| formula | space group | case | theory | remark | surface energy [J/m2] |
|---|---|---|---|---|---|
| PaRu₃C | Pm3̄m | (110) surface plane | r²SCAN+rVV10 | - | 2.4 |
| HfZr₂O₃ | P6̄2m | (112̄2) surface plane | r²SCAN | - | 1.8 |
| SmHfZr4GeNbO16 | P2221 | (110) surface | r²SCAN | - | 1.5 |
| TiNb₆Al | R3̄m | (134̄1) surface plane | GGA-PBEsol | - | 2.4 |
| Ag2AuGe5P6 | I-42m | (100) surface | r²SCAN+rVV10 | - | 1.2 |
| GaSCl | Pbca | (001) surface plane | r²SCAN | - | 0.0 |
| YFeB₂ | Pnma | (201) surface plane | r²SCAN | - | 1.9 |
| skutterudite Ge₃Ir₂Se₃ | - | (101̄1) surface plane | r²SCAN | may be polar | 1.0 |
| Na₄ZnO₃ | Cc | (010) surface plane | r²SCAN | perhaps lowered by a distortion | 0.7 |
| Al₂CO | I4̄2d | (111) surface plane | r²SCAN | may be polar | 2.3 |
| 2H-VTe₂ | - | (0001) surface plane | r²SCAN+rVV10 | - | 0.2 |
| CdI | P3̄m1 | (011̄3) surface plane | r²SCAN+rVV10 | - | 0.2 |
| Zr₃RhIr₂In₃ | P6̄2m | (303̄2) surface plane | r²SCAN | - | 1.6 |
| ZrCu | P4/nmm | (110) surface | r²SCAN | - | 1.7 |
| In₃Te | R3̄m | (101̄1) surface plane | r²SCAN+rVV10 | - | 0.5 |
| ordered CdIn₃SnAs₀.₅P₄.₅ | P1 | (205) surface plane | r²SCAN+rVV10 | - | 0.8 |